Calculations on Ge-doped monoclinic HfO2 (P21/c) with 18.8% of cation sites substituted (zero external stress, random alloy modelled by one Hf26Ge6O64 SQS) with HSE06 (remark: the monoclinic phase is strongly distorted) yield a mean static k value at fixed strain of 17.2, an ε_min^S (static, smallest principal value) of 14.5, an intermediate principal low-frequency dielectric constant at constant strain, ionic plus electronic of 17.8 and a largest principal static dielectric constant at fixed strain of 19.4.
Calculations on the reaction Hf(CH3)* + 3 F* → Hf vacancy + HfF3(CH3)(g) at a top Hf atom (originally bonded to already come out onto the surface, 6.3 Å from its site, and has 6 F) on fluorinated monoclinic HfO2(-111) surface at a F coverage of 18.3 nm⁻² (reconstructed surface, 1.31 nm² cell) with ωB97M-V//r2SCAN+rVV10 (remark: not checked against measurements; the surface has many rebuilt forms, and lower ones may exist; the surface is metastable, as it has a lower form) yield a ΔE_des of the etch product of 2.84 eV.
With LDA, we obtain for wurtzite-type GaN with erbium substituted on 25% of the cation sites (0 GPa, one Ga36Er12N48 quasirandom supercell, spatially uniform +P to −P switching through P6_3/mmc) (remark: the same calculation in r2SCAN+rVV10 missed its lab check; real films switch at far lower fields) a forward intrinsic coercive field (maximum-slope estimate from the switching path) of 27.3 MV/cm and an Ec,int from the path's maximum slope, backward direction of 26.0 MV/cm.
Calculations on a Zn atom (bonded to 5 O at 2.00 to 2.29 Å) in amorphous-phase InGaZnO4 (pristine, quenched model 6) with HSE06 on r2SCAN geometries (remark: such values missed their lab check; a learned potential made the glass) yield a C_Q (e²qQ/h) of ⁶⁷Zn of 9.8 MHz.
Calculations on the nearest metal to an H on metal at interstitial H (charge -1) in amorphous In-Ga-Zn oxide (In:Ga:Zn = 2:1:2) with HSE06 ΔSCF on r2SCAN geometries (remark: not checked against measurements; a learned potential made the glass; without the cell's charged background, about 0.2 eV higher per unit of positive charge; some sites include a lasting rearrangement of the glass; most sites probably have a lower form) yield a mean shift in Zn 2p core-electron binding energy (ΔCEBE) across 9 sites where the atom is zinc, measured from that element's average in the defect-free film of -0.19 eV, a Zn 2p binding energy minus its mean value in the defect-free film (minimum over 9 Zn sites) of -0.78 eV and a highest Zn 2p core-level shift among 9 Zn sites, relative to the mean Zn 2p binding energy of the defect-free film of 0.34 eV.
With HSE06, we obtain for a complex of a P substitutional on N and a missing N atom (PN–VN) in β-Si3N4 (in the lowest-energy configuration along its migration path) (remark: a rival form or path lies close; not checked against measurements) a relaxation volume of the defect with charge +1, electron chemical potential at the VBM of 8.2 Å3 and a relaxation volume in charge state +1 with the Fermi level at the conduction band minimum of 10.4 Å3.
With r2SCAN+rVV10, we obtain for a surface Ru atom (bonded to H, 6 Al and 4 Ru; 0.1 Å above the adsorbate-free surface's top heavy atom) beside intact adsorbed SiH3(NEt2) on bare (110) face of RuAl (θ = 1.00 nm⁻²) (remark: at best metastable, as a reacted form is lower) a bonded Ru–H distance of 1.95 Å, a d_min(Ru–Al) of 2.57 Å, a longest Ru–Al bond of 2.61 Å, a shortest Ru–Ru bond length of 2.99 Å and a largest bond length d(Ru–Ru) of 3.02 Å.
Calculations on the Σ13 (431)[-111] symmetric tilt grain boundary in fluorite CoSi2 with PBEsol (remark: not checked against measurements; may include another fault beside the boundary; a lower structure may exist) yield a work of separation, W_sep of 3.12 J/m^2.
With HSE06, we obtain for wurtzite AlN alloyed with Be and Ge at 8.33% and 8.33% of the cation sites, respectively (zero external stress, random alloy modelled by one Al40Be4Ge4N48 SQS) (remark: not checked against measurements) a lattice parameter a of 3.087 Å and a lattice constant c of 4.945 Å.
With HSE06 ΔSCF, we obtain for a Si atom (bonded to 4 C at 1.80 to 1.92 Å; 1.8 Å from the defect's centre; 1.3 Å into the 4H-SiC from the interface at the C face (000-1) of 4H-SiC) at a C dangling bond (backed by three Si) (charge -1; 0.7 Å into the 4H-SiC from the interface at the C face (000-1) of 4H-SiC) in a stack of 4H-SiC with SiO2 films on its polar faces (model 3) (remark: atoms' shifts narrowly missed their lab check; one small model of the interface; the frozen core made Si's shifts 12% too large in test molecules) a Si 2p CLS vs. the mean BE inside defect-free 4H-SiC of -0.80 eV.
Calculations on an extra Al atom in amorphous GeO2 (charge +1, Fermi level at mid-gap, mean over cells' lowest sites) with PBEsol on r2SCAN geometries (remark: not checked against measurements; a learned potential made the glass) yield an E_sol (ref. bulk Al) of -4.19 eV and a solution energy relative to a free Al atom of -8.00 eV.
Calculations on atomic C coadsorbed with 19.7 preadsorbed O atoms per nm² on Rh(211) (periodic surface cell of 1.07 square nanometres) with RPBE//rev-vdW-DF2 (remark: the same calculation in rev-vdW-DF2 missed its lab check on clean surfaces; the surface itself rearranges; the layer rearranges into a higher form than its reference, and a lower one may exist; an adsorbed state may be short-lived; may include a further rebuilding of the surface) yield an E_f (vs. CH4(g), H2(g)) of 2.78 eV and a ΔΔE_ads vs. clean surface (positive = weaker binding) of 1.44 eV.